DFT results

PBE gives rhombohedral TaW2N3 [R32] (+1% equibiaxial strain in (0001)) a density of states within about 0.2 eV of the Fermi level of 0.479 states/eV per atom, an energy relative to the unstrained cell of 4.354 meV/atom and a mean in-plane stress, positive in tension of 6.426 GPa.

PBE gives hexagonal PrHg2 [P6/mmm] (+3.6% shear, axes [1-100] and [0001]) (remark: not the ground state) a net magnetic moment of 0.9 μB/atom.

PBEsol gives 2H delafossite CuGaO2 an elastic constant C33 of 499.3 GPa, an elastic constant C44 of 31.04 GPa, a Poisson's ratio (Hill average) of 0.334, a longitudinal speed of sound in a polycrystal of 6.311 km/s, a transverse speed of sound in a polycrystal of 3.149 km/s and an elastic Debye temperature of 474.5 K.

r²SCAN predicts that trigonal Hf2ZrO6 [P-3m1] has a mean electron effective mass of 1.13 m_e.

SevenNet-0 (machine-learned potential) predicts that Hf2ZrTi3H6 [Pm] (-1.2% uniaxial strain along [001]) has an energy relative to the unstrained cell of 0.623 meV/atom and a uniaxial stress, positive in tension of -1.442 GPa.

r²SCAN gives hexagonal IrCu [P-6m2] a volume of 13 Å³/atom.

PET-OMat-S (machine-learned potential) predicts that tetragonal FePd6Ag [P4/mmm] (remark: without LO-TO splitting) has a highest zone-center phonon frequency of 210 cm-1.

PBE+U gives orthorhombic EuAgHg [Pnma] a volume of 27 Å³/atom.

r²SCAN predicts that cubic Pb2NiWO6 [Fm-3m] (ε_[001] = +2%, uniaxial) has a mean electron effective mass of 2.12 m_e.

PBE+U predicts that orthorhombic EuRhIn [Pnma] has a largest spin moment on one atom of 6.730 μB.

PBE predicts that trigonal SrZn2Si2 [P-3m1] has a density of 4.091 g/cm³, a mean distance to the nearest neighbour of 2.630 Å, a lattice constant a of 4.250 Å, a lattice constant c of 7.123 Å and a mean distance from the Zn site to its 4 nearest neighbours of 2.495 Å.

rev-vdW-DF2 gives orthorhombic ordered Ta0.5Nb0.5WSe4 [Pmm2] (+0.8% equibiaxial strain in (010)) a computed band gap of 0.0 eV.

PW91 gives a 2D sheet of VSSe (in-plane strain: -1%, biaxial) a net magnetic moment of 0.3 μB/atom.

PBEsol gives cubic WN2 [Fd-3m] (+4.5% strain along the [001] axis, no transverse cell relaxation) an energy relative to the unstrained cell of 23.54 meV/atom and a uniaxial stress, positive in tension of 6.575 GPa.

PBEsol gives tetragonal ordered CaCl0.4Br1.6 [P4/n] (at the lattice parameters of Sr5Cl2Br8) a bulk modulus of 16 GPa.

MACE-MPA-0 (machine-learned potential) gives BiMn2VO7 [Cm] (+1% biaxial strain in the (001) plane) a volume of 13 Å³/atom.

PBE0 predicts that monoclinic RbK5Cl6 [C2/m] has a computed band gap of 7.4 eV.

PBE predicts that rhombohedral In6PAs4Sb [R3] has a formation energy of -0.2 eV/atom.

r²SCAN predicts that orthorhombic Mg2CrNO6 [Cmcm] has a net magnetic moment of 0.0 μB/atom.

GW (G0W0 from PBE) predicts that trigonal YLiOS [P3m1] has a computed smallest direct gap of 4.098 eV.

PBE0 gives cubic La2RuTiO6 [Fm-3m] a computed band gap of 1.8 eV.

PBE gives trigonal TaW3N4 [P-3m1] a formation energy of -0.4 eV/atom.

HSE06 gives Y2MgSe4 [Fd-3m] a computed band gap of 2.2 eV.

PBEsol predicts that Pb2BiTaO6 [Amm2] has a volume of 17 Å³/atom.